DFT results

crystal & symmetry & functional & average transport spin polarization P (phonon scattering only) [%] & largest phonon-limited transport spin polarisation along any direction [%] & magnitude of the mean phonon-limited current spin polarization [%] & phonon contribution to the resistivity at room temperature along the best-conducting axis [uOhm cm] \\
\hline
Co₃Mn & P4/mmm, #123 & DFT-PBEsol & 79 & 79 & 79 & 8.31 \\